DFT results

DFT-r2SCAN predicts that a Ga atom (bonded to 4 O; 1.97 Å from the defect) at an O vacancy with two H 3.4 and 5.8 Å away (charge +2; as one H on metal and a hydroxyl; the missing O was bonded to 2 Ga and 1 Zn; the metals nearest to the vacant site are Ga at 1.7 Å, Ga at 2.0 Å, Zn at 2.2 Å, Ga at 3.3 Å and Zn at 3.4 Å) in amorphous Ga-Zn oxide (Ga:Zn = 2:1) (remark: such values missed their lab check; a learned potential made the glass; includes a lasting rearrangement of the glass) has a ⁷¹Ga quadrupole coupling C_Q (eQV_zz/h) of -17.2 MHz and an asymmetry parameter of the nuclear quadrupole interaction of 0.53. HSE06 on r2SCAN geometries predicts that a Ga atom (bonded to 4 O; to 5 O without the defect; 3.43 Å from the defect) at an O vacancy (charge +2; the missing O was bonded to 1 In and 2 Ga; nearest metals Ga at 2.4 Å, Ga at 2.6 Å, In at 2.6 Å, In at 3.0 Å and Ga at 3.1 Å) in indium gallium oxide (amorphous, 1 In per 5 Ga) (remark: such values missed their lab check; a learned potential made the glass; includes a lasting rearrangement of the glass) has a ⁷¹Ga quadrupole coupling C_Q (eQV_zz/h) of -9.7 MHz. DFT-r2SCAN predicts that a Ga atom (bonded to 5 O; to 4 O without the defect; 2.84 Å from the defect) at an O vacancy (charge +2; the missing O was bonded to 3 Ga; nearest metals Ga at 2.4 Å, Ga at 2.8 Å, Ga at 2.9 Å, Ga at 3.2 Å and Ga at 3.3 Å) in amorphous In-Ga-Zn oxide (In:Ga:Zn = 1:4:1) (remark: such values missed their lab check; a learned potential made the glass; includes a lasting rearrangement of the glass) has a ⁷¹Ga quadrupole coupling C_Q (eQV_zz/h) of -15.2 MHz and an asymmetry parameter of the nuclear quadrupole interaction of 0.67. HSE06 on r2SCAN geometries gives a Ga atom (bonded to 4 O; to 5 O without the defect; 2.21 Å from the defect) at an O vacancy (charge 0; the missing O was bonded to 3 Ga; nearest metals Ga at 1.5 Å, Ga at 1.6 Å, Ga at 2.2 Å, Ga at 3.1 Å and Zn at 3.5 Å) in gallium zinc oxide (amorphous, 5 Ga per 1 Zn) (remark: such values missed their lab check; a learned potential made the glass) a ⁷¹Ga quadrupole coupling C_Q (eQV_zz/h) of -26.1 MHz. LAK on r2SCAN geometries predicts that a Ga atom (bonded to 4 O; 3.05 Å from the defect) at interstitial H (charge +1; as a hydroxyl; nearest metals Zn at 2.3 Å, Zn at 2.3 Å, Ga at 2.4 Å, Zn at 2.5 Å and Ga at 3.0 Å) in gallium zinc oxide (amorphous, 1 Ga per 1 Zn) (remark: such values missed their lab check; a learned potential made the glass) has a ⁷¹Ga quadrupole coupling C_Q (eQV_zz/h) of -9.4 MHz. HSE06 on r2SCAN geometries predicts that a Ga atom (bonded to 5 O; 2.98 Å from the defect) at interstitial H (charge +1; as a hydroxyl; nearest metals Ga at 2.4 Å, Ga at 2.5 Å, In at 2.5 Å, Ga at 2.6 Å and In at 2.8 Å) in indium gallium oxide (amorphous, 1 In per 2 Ga) (remark: such values missed their lab check; a learned potential made the glass) has a ⁷¹Ga quadrupole coupling C_Q (eQV_zz/h) of 26.1 MHz. DFT-r2SCAN gives a Ga atom (bonded to 5 O at 1.88 to 2.02 Å) in Ga2O3 in the amorphous phase (quenched structure 6, no defects) (remark: such values missed their lab check; a learned potential made the glass; the sign means little, as η is near 1) a ⁷¹Ga quadrupole coupling C_Q (eQV_zz/h) of -12.0 MHz and an asymmetry parameter of the nuclear quadrupole interaction of 0.96. DFT-r2SCAN gives a Ga atom (bonded to 5 O at 1.85 to 2.07 Å) in indium gallium oxide (amorphous, 1 In per 1 Ga) (quenched structure 8, no defects) (remark: such values missed their lab check; a learned potential made the glass) a ⁷¹Ga quadrupole coupling C_Q (eQV_zz/h) of -13.0 MHz and an asymmetry parameter of the nuclear quadrupole interaction of 0.53. LAK on r2SCAN geometries gives a Ga atom (bonded to 4 O; 3.10 Å from the defect) at an O vacancy holding one H (charge -1; as H on metal; the missing O was bonded to 2 In, 1 Ga and 1 Zn; nearest metals In at 1.7 Å, Ga at 2.0 Å, In at 2.4 Å, Zn at 2.7 Å and Zn at 3.4 Å) in reduced-density amorphous InGaZnO4 (ρ = 4.75 g cm⁻³) (remark: such values missed their lab check; a learned potential made the glass; it may ionize in a larger cell; metals trap two of the electrons, and in HSE06 such forms are almost never as stable as charge +1) a ⁷¹Ga quadrupole coupling C_Q (eQV_zz/h) of 18.9 MHz.